According to PBE+D4, InGaSe2 (R3m) has an atomic volume of 26.8 Å³ per atom.
According to EAM (force field), monoclinic Ni$_3$PtCo$_2$Fe$_6$ (Pm, #6) has a G$_H$ of 43.09 GPa, an isotropic Young's modulus in the Voigt–Reuss–Hill (VRH) scheme of 118.0 GPa, a polycrystalline Poisson's ratio ν (Hill average) of 0.369, a longitudinal sound velocity v$_l$ (polycrystalline) of 4.561 km/s, a v$_t$ (polycrystal) of 2.080 km/s and a Θ$_D$ (elastic) of 309.7 K.
According to MACE-MPA-0+D3(BJ) (machine-learned potential), Al3P2As (I-4m2) has a C$_{44}$ of 58.97 GPa, a polycrystalline Poisson's ratio ν (Hill average) of 0.318, a Vickers hardness (empirical model) of 6.232 GPa, a longitudinal sound velocity v$_l$ (polycrystalline) of 7.323 km/s, a v$_t$ (polycrystal) of 3.786 km/s and a Θ$_D$ (elastic) of 457.8 K.
According to DFT (PBEsol), Hg2PCl (P3m1) has a density of states within about 0.2 eV of the Fermi energy of 0.156 states/eV per atom.
At the DFT-LDA level, tetragonal InLiO$_2$ (I4$_1$/amd, #141) (+1.2% (001) biaxial strain) shows an E(ε) − E(0) of 2.351 meV/atom and an avg. in-plane stress (+ = tension) of 2.943 GPa.
At the HSE06@PBE level, rhombohedral ordered Mg$_{0.5}$Zn$_{0.5}$GeO$_3$ (R3, #146) shows a calculated E$_g$ of 4.51 eV.
At the DFT (PBEsol) level, a freestanding sheet of HfS$_2$ (+3% in-plane uniaxial strain perpendicular to the shortest lattice vector, other dimensions fixed) shows a wavenumber of the lowest-lying optical phonon at the Brillouin zone centre (negative if imaginary) of 147.8 cm^-1.
At the r2SCAN meta-GGA level, rhombohedral AlGa$_2$LuO$_6$ (R3, #146) shows a calculated E$_g$ (direct) of 4.211 eV.
According to PET-OMAD-S (machine-learned potential), orthorhombic ordered Nb$_{0.5}$Ta$_{0.5}$VSi$_2$ (Pmmm, #47) (pressure: 16 GPa) has an atomic volume of 13.0 Å³ per atom.
At the DFT (PBE) level, monoclinic VMnO$_2$S$_2$ (Pm, #6) shows a density of states within about 0.2 eV of the Fermi energy of 0.486 states/eV per atom, a degree of spin polarisation around E$_F$ of 9.52 % and a largest atomic spin magnetic moment of 2.519 μB.
According to DFT (PBE), tetragonal TiSnBa$_2$O$_6$ (P4/mmm, #123) (-1% (001) biaxial strain) has an atomic volume of 13.7 Å³ per atom.
According to DFT (PBE), TiWN (P3m1) (+3% uniaxial strain along [0001]) has an atomic volume of 12.4 Å³ per atom.